Calculated properties

InGaZnO4 with an amorphous structure, O atom (bonded to 2 In, 1 Ga and 1 Zn; 3.91 Å from the defect) at an O vacancy holding one H (charge -1; as H on metal; the missing O was bonded to 1 In, 1 Ga and 1 Zn; nearest metals In at 1.8 Å, Zn at 1.9 Å, Ga at 2.1 Å, In at 2.7 Å and In at 3.5 Å) / r2SCAN (remark: not checked against measurements; a learned potential made the glass; it may ionize in a larger cell; metals trap two of the electrons, and in HSE06 such forms are almost never as stable as charge +1; without the cell's charged background, about 0.2 eV higher per unit of positive charge; with the core hole its sign may differ) / initial-state O 1s core-level binding energy shift relative to the O average in the defect-free film 0.28 eV / change in the atom's initial-state O 1s binding energy on introducing the defect -0.02 eV